Simulation summary

formula & system & theory & remark & result \\
\hline
Mg/Cu(110) (single adatom) & - & transition-state theory on PBEsol with r²SCAN+rVV10's prefactor & the same calculation in r2SCAN+rVV10 missed its lab check on barriers & hopping rate per path in the second easiest direction at 25 °C 0.014 s⁻¹; hopping rate per path in the second easiest direction at 100 °C 12 s⁻¹; hopping rate per path in the second easiest direction at 250 °C 28000 s⁻¹; hopping rate per path in the second easiest direction at 400 °C 2.1e+06 s⁻¹ \\
am-HfO₂ with a surface F concentration of 6.7 at./nm² & surface Hf atom (bonded to 5 O and F, and to C of the adsorbate; 3.3 Å below the adsorbate-free surface's top heavy atom) beside intact adsorbed GaMe3, surface coverage 0.84 nm⁻² & r²SCAN ΔSCF on r²SCAN+rVV10 geometries & its lab check passed, but had no case like this; one small patch, and a learned potential made the glass; the surface is metastable, as it has a lower form; its calibration, in a metal, may not carry over; less sure for a transition metal in a compound & Hf 4f7/2 core ionization energy (relative to the vacuum level of the surface with no adsorbate, calibrated using one experimental peak) 22.66 eV \\
adlayer of atomic Al on Al/Cu-terminated η2-CuAl(001) (axes b < c < a) & surface cell area 1.23 nm² & RPBE//rev-vdW-DF2 & not checked against measurements; the surface itself rearranges & mean energy of formation per adsorbate from Al(s) at 16.2 per nm² 0.05 eV \\
ceria (CeO₂) & Pb substituting for Ce & HSE06 & spin-orbit coupling matters here, and is left out; r2SCAN misplaces the host's 4f levels; the host's gap may be too narrow & ε(+3/+2) − E_v 0.78 eV; E_c − ε(+3/+2) 2.84 eV; ε(+2/0) − E_v 1.39 eV; E_c − ε(+2/0) 2.24 eV; ε(0/−2) − E_v 2.09 eV; E_c − ε(0/−2) 1.53 eV \\